Simulation summary

monoclinic Sn<sub>3</sub>Si<sub>2</sub> (Cm, #8), neutral Si vacancy (site 2 of 4), 30-atom cell, Si-rich
functional: r2SCAN+SOC
remark: doubtful: it includes the strain energy of another functional's geometry
formation energy: 1.8 eV